Calculated properties

Formula	Space group	Case	Functional	Result
AlTa₅Si₂	Fmmm, #69	Sn-on-Al substitution, 1/4 substitution	r²SCAN+SOC	energy of substitution 0.92 eV
Ni₆CoGe₄	P3m1, #156	-	r2SCAN	a-axis lattice constant 3.924 Å; lattice constant c 9.944 Å